DFT results

bare (0001) face of beta-Si3N4, Br atom (bonded to Si of the surface) of reacted HBr (split into Br (on Si) and H (on N)), coverage 0.67 per nm²; r²SCAN+rVV10 (remark: the surface is metastable, as it has a lower form; other products may be lower); d(Br–Si_surf) 2.19 angstrom; height relative to the topmost heavy atom of the surface before adsorption 1.8 angstrom
bare Ir(111), Br atom (in Br2Si; bonded to Si) of reacted SiBr4 (split into Br2Si (on Ir) and 2 × Br (on Ir)), coverage 0.98 per nm²; r²SCAN+rVV10 (remark: other products may be lower); d(Br–Si) 2.21 angstrom; height relative to the topmost heavy atom of the surface before adsorption 3.7 angstrom
bare Si(100), with buckled dimers (p(2×2)), Br atom (bonded to Si of the surface; one of 2 alike) of reacted Br2 (split into 2 × Br (on Si)), coverage 0.85 per nm²; r²SCAN+rVV10 (remark: other products may be lower); d(Br–Si_surf) 2.24 angstrom; height relative to the topmost heavy atom of the surface before adsorption 1.8 angstrom
clean NiSi(010) (Pnma setting, b the shortest axis), Br atom (bonded to Si of the surface) of adsorbed atomic Br, coverage 0.89 per nm²; r²SCAN+rVV10 (remark: the thin slab distorts; the surface is metastable, as it has a lower form); d(Br–Si_surf) 2.27 angstrom; height relative to the topmost heavy atom of the surface before adsorption 2.2 angstrom
clean (110) surface of NiAl, Br atom (in Br3Si; bonded to Si; one of 2 alike) of reacted SiBr4 (split into Br3Si (on Al and Ni) and Br (on Al and Ni)), coverage 1.08 per nm²; r²SCAN+rVV10 (remark: other products may be lower); d(Br–Si) 2.25 angstrom; height relative to the topmost heavy atom of the surface before adsorption 3.5 angstrom
bare RuAl(110), Br atom (bonded to Si, and to Ru of the surface; one of 2 alike) of intact adsorbed SiBr4, coverage 1.00 per nm²; r²SCAN+rVV10 (remark: at best metastable, as a reacted form is lower); d(Br–Si) 2.24 angstrom; d(Br–Ru_surf) 2.65 angstrom; height relative to the topmost heavy atom of the surface before adsorption 2.7 angstrom